Computed values

Q: What does r2SCAN+rVV10 give for Ag2ScAlTe4 [I-4]?
A: The √⟨u_c²⟩ of Te at 298 K is 0.158 Å and the Te RMS displacement ⊥ c at 298 K is 0.150 Å.

Q: What does r2SCAN+rVV10 give for minyulite (KAl2(PO4)2F·4H2O)?
A: The root-mean-square displacement of potassium atoms along a at 298 K is 0.101 Å, the root mean square displacement (RMSD) of K along the crystallographic b axis at 298 K is 0.139 Å, the √⟨u_c²⟩ of K at 298 K is 0.150 Å, the root-mean-square displacement of aluminum atoms along a at 298 K is 0.070 Å, the root mean square displacement (RMSD) of Al along the crystallographic b axis at 298 K is 0.073 Å and the √⟨u_c²⟩ of Al at 298 K is 0.079 Å.

Q: What does r2SCAN give for Dy2HfS5 [Pnma]?
A: The root-mean-square displacement of dysprosium atoms along a at 298 K is 0.083 Å, the root mean square displacement (RMSD) of Dy along the crystallographic b axis at 298 K is 0.075 Å, the √⟨u_c²⟩ of Dy at 298 K is 0.079 Å, the root-mean-square displacement of hafnium atoms along a at 298 K is 0.074 Å, the root mean square displacement (RMSD) of Hf along the crystallographic b axis at 298 K is 0.070 Å and the √⟨u_c²⟩ of Hf at 298 K is 0.070 Å.

Q: What does r2SCAN give for Mn2Ga5 [P4/mbm]?
A: The √⟨u_c²⟩ of Mn at 298 K is 0.074 Å, the Mn RMS displacement ⊥ c at 298 K is 0.076 Å, the √⟨u_c²⟩ of Ga at 298 K is 0.088 Å and the Ga RMS displacement ⊥ c at 298 K is 0.085 Å.

Q: What does r2SCAN+U give for SrCaFe(PO4)2 [P-1]?
A: The root-mean-square displacement of strontium atoms along a at 298 K is 0.109 Å, the root mean square displacement (RMSD) of Sr along the crystallographic b axis at 298 K is 0.096 Å, the √⟨u_c²⟩ of Sr at 298 K is 0.087 Å, the root-mean-square displacement of calcium atoms along a at 298 K is 0.095 Å, the root mean square displacement (RMSD) of Ca along the crystallographic b axis at 298 K is 0.085 Å and the √⟨u_c²⟩ of Ca at 298 K is 0.084 Å.

Task: estimate the r2SCAN result for MnSiN2 [Pna2_1].
Answer: root-mean-square displacement of nitrogen atoms along a at 298 K 0.066 Å, root mean square displacement (RMSD) of N along the crystallographic b axis at 298 K 0.064 Å and √⟨u_c²⟩ of N at 298 K 0.066 Å

Q: What does r2SCAN give for RbScHBP2O9 [P-1]?
A: The root-mean-square displacement of hydrogen atoms along a at 298 K is 0.234 Å, the root mean square displacement (RMSD) of H along the crystallographic b axis at 298 K is 0.240 Å, the √⟨u_c²⟩ of H at 298 K is 0.157 Å, the root-mean-square displacement of boron atoms along a at 298 K is 0.090 Å, the root mean square displacement (RMSD) of B along the crystallographic b axis at 298 K is 0.082 Å and the √⟨u_c²⟩ of B at 298 K is 0.079 Å.

Task: estimate the r2SCAN result for SrMg2MoN4 [Pmn2_1].
Answer: root-mean-square displacement of molybdenum atoms along a at 298 K 0.059 Å, root mean square displacement (RMSD) of Mo along the crystallographic b axis at 298 K 0.066 Å, √⟨u_c²⟩ of Mo at 298 K 0.064 Å, root-mean-square displacement of nitrogen atoms along a at 298 K 0.081 Å, root mean square displacement (RMSD) of N along the crystallographic b axis at 298 K 0.089 Å and √⟨u_c²⟩ of N at 298 K 0.086 Å

Task: estimate the r2SCAN result for Tl2SrO4 [Pnma].
Answer: root-mean-square displacement of oxygen atoms along a at 298 K 0.099 Å, root mean square displacement (RMSD) of O along the crystallographic b axis at 298 K 0.091 Å and √⟨u_c²⟩ of O at 298 K 0.091 Å

Task: estimate the r2SCAN+U result for CaMgNiF6 [P-31c].
Answer: √⟨u_c²⟩ of F at 298 K 0.112 Å and F RMS displacement ⊥ c at 298 K 0.103 Å

Task: estimate the r2SCAN+rVV10 result for KCuS [Pnma].
Answer: root-mean-square displacement of potassium atoms along a at 298 K 0.193 Å, root mean square displacement (RMSD) of K along the crystallographic b axis at 298 K 0.179 Å, √⟨u_c²⟩ of K at 298 K 0.201 Å, root-mean-square displacement of copper atoms along a at 298 K 0.190 Å, root mean square displacement (RMSD) of Cu along the crystallographic b axis at 298 K 0.152 Å and √⟨u_c²⟩ of Cu at 298 K 0.179 Å

Q: What does r2SCAN give for beta-Nb2C?
A: The √⟨u_c²⟩ of Nb at 298 K is 0.054 Å, the Nb RMS displacement ⊥ c at 298 K is 0.054 Å, the √⟨u_c²⟩ of C at 298 K is 0.063 Å and the C RMS displacement ⊥ c at 298 K is 0.061 Å.

Task: estimate the r2SCAN result for BaPdSn3 [I4mm].
Answer: √⟨u_c²⟩ of Ba at 298 K 0.107 Å, Ba RMS displacement ⊥ c at 298 K 0.106 Å, √⟨u_c²⟩ of Pd at 298 K 0.094 Å, Pd RMS displacement ⊥ c at 298 K 0.099 Å, √⟨u_c²⟩ of Sn at 298 K 0.098 Å and Sn RMS displacement ⊥ c at 298 K 0.102 Å

Task: estimate the r2SCAN result for Li2Ag3PuO6 [C2/m].
Answer: root-mean-square displacement of lithium atoms along a at 298 K 0.120 Å, root mean square displacement (RMSD) of Li along the crystallographic b axis at 298 K 0.119 Å, √⟨u_c²⟩ of Li at 298 K 0.153 Å, root-mean-square displacement of silver atoms along a at 298 K 0.123 Å, root mean square displacement (RMSD) of Ag along the crystallographic b axis at 298 K 0.121 Å and √⟨u_c²⟩ of Ag at 298 K 0.101 Å

Task: estimate the r2SCAN+U result for Ba4NdMn3O12 [R-3m].
Answer: √⟨u_c²⟩ of Ba at 298 K 0.115 Å, Ba RMS displacement ⊥ c at 298 K 0.092 Å, √⟨u_c²⟩ of Nd at 298 K 0.068 Å, Nd RMS displacement ⊥ c at 298 K 0.077 Å, √⟨u_c²⟩ of Mn at 298 K 0.077 Å and Mn RMS displacement ⊥ c at 298 K 0.073 Å

Q: What does r2SCAN give for Mg(HSeO3)2 [P2_1/c]?
A: The root-mean-square displacement of selenium atoms along a at 298 K is 0.099 Å, the root mean square displacement (RMSD) of Se along the crystallographic b axis at 298 K is 0.108 Å, the √⟨u_c²⟩ of Se at 298 K is 0.100 Å, the root-mean-square displacement of oxygen atoms along a at 298 K is 0.119 Å, the root mean square displacement (RMSD) of O along the crystallographic b axis at 298 K is 0.129 Å and the √⟨u_c²⟩ of O at 298 K is 0.124 Å.

Task: estimate the r2SCAN result for MgGaRhO4 [P4_122].
Answer: √⟨u_c²⟩ of O at 298 K 0.068 Å and O RMS displacement ⊥ c at 298 K 0.068 Å

Q: What does r2SCAN+rVV10 give for SrGa2Te4 [Cccm]?
A: The root-mean-square displacement of strontium atoms along a at 298 K is 0.149 Å, the root mean square displacement (RMSD) of Sr along the crystallographic b axis at 298 K is 0.122 Å, the √⟨u_c²⟩ of Sr at 298 K is 0.121 Å, the root-mean-square displacement of gallium atoms along a at 298 K is 0.098 Å, the root mean square displacement (RMSD) of Ga along the crystallographic b axis at 298 K is 0.123 Å and the √⟨u_c²⟩ of Ga at 298 K is 0.125 Å.

Task: estimate the r2SCAN+U+rVV10 result for VOBr [Pmmn].
Answer: root-mean-square displacement of bromine atoms along a at 298 K 0.084 Å, root mean square displacement (RMSD) of Br along the crystallographic b axis at 298 K 0.162 Å and √⟨u_c²⟩ of Br at 298 K 0.101 Å

Q: What does r2SCAN+rVV10 give for C16H10CdN6S2 [P-1]?
A: The root-mean-square displacement of cadmium atoms along a at 298 K is 0.130 Å, the root mean square displacement (RMSD) of Cd along the crystallographic b axis at 298 K is 0.175 Å, the √⟨u_c²⟩ of Cd at 298 K is 0.124 Å, the root-mean-square displacement of carbon atoms along a at 298 K is 0.134 Å, the root mean square displacement (RMSD) of C along the crystallographic b axis at 298 K is 0.156 Å and the √⟨u_c²⟩ of C at 298 K is 0.124 Å.

Q: What does r2SCAN give for BeP2N4 [R-3]?
A: The √⟨u_c²⟩ of Be at 298 K is 0.063 Å, the Be RMS displacement ⊥ c at 298 K is 0.068 Å, the √⟨u_c²⟩ of P at 298 K is 0.045 Å, the P RMS displacement ⊥ c at 298 K is 0.047 Å, the √⟨u_c²⟩ of N at 298 K is 0.055 Å and the N RMS displacement ⊥ c at 298 K is 0.060 Å.

Q: What does r2SCAN+rVV10 give for (NH4)2S2O8 [P21/c]?
A: The root-mean-square displacement of nitrogen atoms along a at 298 K is 0.151 Å, the root mean square displacement (RMSD) of N along the crystallographic b axis at 298 K is 0.146 Å, the √⟨u_c²⟩ of N at 298 K is 0.150 Å, the root-mean-square displacement of hydrogen atoms along a at 298 K is 0.240 Å, the root mean square displacement (RMSD) of H along the crystallographic b axis at 298 K is 0.239 Å and the √⟨u_c²⟩ of H at 298 K is 0.256 Å.

Q: What does r2SCAN give for La3FeInS7 [P6_3]?
A: The √⟨u_c²⟩ of S at 298 K is 0.105 Å and the S RMS displacement ⊥ c at 298 K is 0.102 Å.

Task: estimate the r2SCAN+U result for SrCo2(AsO4)2 [P-1].
Answer: root-mean-square displacement of strontium atoms along a at 298 K 0.105 Å, root mean square displacement (RMSD) of Sr along the crystallographic b axis at 298 K 0.093 Å, √⟨u_c²⟩ of Sr at 298 K 0.083 Å, root-mean-square displacement of cobalt atoms along a at 298 K 0.082 Å, root mean square displacement (RMSD) of Co along the crystallographic b axis at 298 K 0.104 Å and √⟨u_c²⟩ of Co at 298 K 0.085 Å